gaseous VF5, name: vanadium pentafluoride
functional: binary-encounter-Bethe (BEB) theory on Hartree-Fock orbitals with an ωB97M-V threshold
remark: not checked against measurements; its ionization threshold is unsure; Hartree-Fock's electronic state may differ from DFT's
total ionisation cross section σ_ion for 200 eV electrons: 7.07 Å²
total ionisation cross section σ_ion for 500 eV electrons: 4.87 Å²
total ionisation cross section σ_ion for 1000 eV electrons: 3.15 Å²

gaseous CdF2, name: cadmium difluoride
functional: binary-encounter-Bethe (BEB) theory on Hartree-Fock orbitals with an ωB97M-V threshold
remark: not checked against measurements
total ionisation cross section σ_ion for 200 eV electrons: 5.49 Å²
total ionisation cross section σ_ion for 500 eV electrons: 3.72 Å²
total ionisation cross section σ_ion for 1000 eV electrons: 2.40 Å²

gaseous C5F12, name: perfluoropentane
functional: binary-encounter-Bethe (BEB) theory on Hartree-Fock orbitals with an ωB97M-V threshold
remark: not checked against measurements; its ionization threshold is unsure
total ionisation cross section σ_ion for 200 eV electrons: 16.0 Å²
total ionisation cross section σ_ion for 500 eV electrons: 11.0 Å²
total ionisation cross section σ_ion for 1000 eV electrons: 7.13 Å²

gaseous BH3, name: borane
functional: binary-encounter-Bethe (BEB) theory on Hartree-Fock orbitals with an ωB97M-V threshold
remark: not checked against measurements
total ionisation cross section σ_ion for 200 eV electrons: 2.32 Å²
total ionisation cross section σ_ion for 500 eV electrons: 1.31 Å²
total ionisation cross section σ_ion for 1000 eV electrons: 0.786 Å²

gaseous AuF2, name: gold difluoride
functional: binary-encounter-Bethe (BEB) theory on Hartree-Fock orbitals with an ωB97M-V threshold
remark: not checked against measurements; its ionization threshold is unsure; Hartree-Fock's electronic state may differ from DFT's
total ionisation cross section σ_ion for 200 eV electrons: 6.04 Å²
total ionisation cross section σ_ion for 500 eV electrons: 3.98 Å²
total ionisation cross section σ_ion for 1000 eV electrons: 2.53 Å²

gaseous SiO2, name: silicon dioxide
functional: binary-encounter-Bethe (BEB) theory on Hartree-Fock orbitals with an ωB97M-V threshold
remark: not checked against measurements
total ionisation cross section σ_ion for 200 eV electrons: 4.43 Å²
total ionisation cross section σ_ion for 500 eV electrons: 2.73 Å²
total ionisation cross section σ_ion for 1000 eV electrons: 1.69 Å²

gaseous CH4, name: methane
functional: binary-encounter-Bethe (BEB) theory on Hartree-Fock orbitals with an ωB97M-V threshold
remark: not checked against measurements
total ionisation cross section σ_ion for 200 eV electrons: 2.71 Å²
total ionisation cross section σ_ion for 500 eV electrons: 1.57 Å²
total ionisation cross section σ_ion for 1000 eV electrons: 0.944 Å²

gaseous BOBr, name: bromooxoboron
functional: binary-encounter-Bethe (BEB) theory on Hartree-Fock orbitals with an ωB97M-V threshold
remark: not checked against measurements
total ionisation cross section σ_ion for 200 eV electrons: 4.90 Å²
total ionisation cross section σ_ion for 500 eV electrons: 2.91 Å²
total ionisation cross section σ_ion for 1000 eV electrons: 1.77 Å²